First-principles data

PbMg<sub>2</sub>S<sub>3</sub>, (11-20) film, about 8 Å thick (on the ordered crystal's own axes), with Zn for the outermost Pb by DFT-HSE06 → ionisation energy 6.22 eV
CsHO [Pnma], (100) surface, 8.8 Å film by HISS+SOC → ionisation energy 5.19 eV
Hf<sub>2</sub>S<sub>3</sub>Se [Pm], sheet, 2 layers by HSE06+D3 (remark: doubtful) → ionisation energy 6.59 eV
Zn2Ge3O8, (100) film, about 10 Å thick (on the ordered crystal's own axes), with Cd for the outermost Zn by DFT (LDA) → ionisation energy 5.22 eV
InAl2P2As [I-4m2], (100) surface, 8.0 Å film by DFT (LDA) → ionisation energy 5.57 eV
Al5P2AsSb2 [R3m], (11-20) surface, 4.1 Å film by DFT-PBEsol → ionisation energy 5.55 eV
Sr<sub>2</sub>RaF<sub>6</sub> [I4/mmm], (100) face, 6.3 Å film by r2SCAN+rVV10 → ionisation energy 6.48 eV
CdI2 [P-3m1], sheet, 2 layers by mBEEF → ionisation energy 6.92 eV
HfO2 [C2/m], (100) surface, 10.3 Å film by DFT-HSE06 → ionisation energy 8.15 eV
β-CdUO<sub>4</sub>, (010) face, 3.5 Å film by DFT-PBEsol → ionisation energy 6.69 eV
CdNaRbO<sub>2</sub>, (001) film, about 7 Å thick (on the ordered crystal's own axes) by DFT-HSE06 → ionisation energy 4.45 eV
VHgO<sub>3</sub> [P-1], sheet, 1 layer by rVV10 → ionisation energy 7.92 eV
AlIn<sub>3</sub>Sb<sub>4</sub> [P3m1], (11-20) face, 4.5 Å film by DFT-PBEsol → ionisation energy 5.09 eV
EuAl2Ge2 [P-3m1], (11-20) surface, 4.2 Å film by DFT-r2SCAN → ionisation energy 3.77 eV
Pt<sub>5</sub>Se<sub>7</sub>Te<sub>3</sub> [Cm], sheet, 1 layer by HSE06+D3(BJ) (remark: doubtful: this k-mesh is coarse for a metal) → ionisation energy 5.85 eV
MgBeSe2 [Cm], (010) surface, 5.8 Å film by DFT-HSE06 → ionisation energy 6.51 eV
BaSnS3 [Pnma], (010) surface, 5.9 Å film by r2SCAN+D3(BJ) → ionisation energy 5.80 eV
HfBa<sub>2</sub>O<sub>4</sub> [I4/mmm], (001) face, 13.3 Å film by PBE0@PBE → ionisation energy 5.31 eV
AsSeCl, sheet by HSEsol → ionisation energy 6.37 eV
Ga<sub>2</sub>Mg<sub>2</sub>S<sub>5</sub> [P-3m1], sheet, 1 layer by HSE06+D3 → ionisation energy 6.08 eV
RhAsTe [P2<sub>1</sub>3], (001) face, 12.3 Å film by DFT-HSE06 → ionisation energy 5.12 eV
RbNaO [P4/nmm], (100) surface, 4.0 Å film by BLYP+D3(BJ) → ionisation energy 1.39 eV
Bi<sub>2</sub>CdBa<sub>2</sub> [Cmc2<sub>1</sub>], (100) face, 5.0 Å film by HSEsol → ionisation energy 3.04 eV
Zn<sub>2</sub>MgSrF<sub>8</sub> [Cmmm], (100) face, 10.1 Å film by DFT-r2SCAN → ionisation energy 8.69 eV
CdS [P42/mnm], (110) surface, 12.5 Å film by N12-SX → ionisation energy 4.92 eV [experiment: CdS (phase not stated): ionisation energy = 6.7 eV (single crystal, (110) face, 1x1 surface)]
Al<sub>4</sub>GaP<sub>2</sub>Sb<sub>3</sub> [Cm], (010) face, 4.2 Å film by r2SCAN+rVV10 → ionisation energy 5.52 eV
CsPO<sub>2</sub>H<sub>2</sub> [Pnma], (001) face, 11.9 Å film by DFT-r2SCAN → ionisation energy 5.69 eV
PtNa<sub>2</sub>S<sub>2</sub> [Cmc2<sub>1</sub>], (100) face, 5.3 Å film by HISS (remark: doubtful: the k-mesh, or the interpolation on it, may be too coarse) → ionisation energy 4.93 eV
YInI6, sheet by DFT-r2SCAN → ionisation energy 6.83 eV
Rb2TeO2F4, (110) film, about 10 Å thick ({10-10} on the underlying hexagonal axes), with Tl for the outermost Rb by DFT-r2SCAN → ionisation energy 6.74 eV
MnIn<sub>2</sub>TeO<sub>8</sub> [Cmmm], (010) face, 10.4 Å film by HISS → ionisation energy 8.98 eV
CuPt-ordered Ga2PAs [R3m], (11-20) surface, 5.9 Å film by DFT-PBEsol → ionisation energy 5.18 eV